Calculated properties

## MgAuZn2 (I-4m2), (100) surface, 10.1 Å film
r2SCAN+SOC results
density of states N(E) averaged over approximately E_F ± 0.2 eV: 0.310 states/eV per atom

## CSb₂Ta₂ (R-3m), 2D form, 2 layers
DFT (LDA) results
density of states N(E) averaged over approximately E_F ± 0.2 eV: 0.421 states/eV per atom

## Pt8Al (I4/mmm)
SG4 results
density of states N(E) averaged over approximately E_F ± 0.2 eV: 0.915 states/eV per atom

## CuNi₃ (P4/mmm)
mBEEF results
density of states N(E) averaged over approximately E_F ± 0.2 eV: 0.871 states/eV per atom
average electron speed at the Fermi level: 3.299 10⁵ m/s
spin polarization ratio near the Fermi energy: -64.27 %
largest on-site spin moment: 0.782 μB

## Heusler GaNi₂Zr, (110) surface plane, 4.3 Å film
LDA (VWN) results
density of states N(E) averaged over approximately E_F ± 0.2 eV: 0.995 states/eV per atom

## IrMnTi₄, (110)-oriented film, about 8 Å thick, with Pt for the outermost Ir
DFT-PBEsol results
density of states N(E) averaged over approximately E_F ± 0.2 eV: 1.022 states/eV per atom

## Ca₆GaZn₅ (Cmmm), (010) surface plane, 7.6 Å film
DFT-HSE06 results
remark: doubtful
density of states N(E) averaged over approximately E_F ± 0.2 eV: 0.643 states/eV per atom

## Cu₄Si (I4/m)
DFT-PBEsol results
density of states N(E) averaged over approximately E_F ± 0.2 eV: 0.266 states/eV per atom

## Co₂Fe₅ (R-3m), (0001) surface plane, 11.3 Å film
DFT-r2SCAN results
density of states N(E) averaged over approximately E_F ± 0.2 eV: 0.521 states/eV per atom
spin polarization ratio near the Fermi energy: -51.71 %
largest on-site spin moment: 2.969 μB

## TiZn₃Zr₂ (P4/mmm), (101) surface plane, 6.1 Å film
DFT-r2SCAN results
density of states N(E) averaged over approximately E_F ± 0.2 eV: 1.245 states/eV per atom

## Ba3Au4 (Immm), (100) surface, 10.9 Å film
DFT-r2SCAN results
density of states N(E) averaged over approximately E_F ± 0.2 eV: 0.625 states/eV per atom

## Ir2CuAl4 (R-3m), (0001) surface, 13.3 Å film
HISS+SOC results
remark: doubtful: the k-mesh, or the interpolation on it, may be too coarse
density of states N(E) averaged over approximately E_F ± 0.2 eV: 0.154 states/eV per atom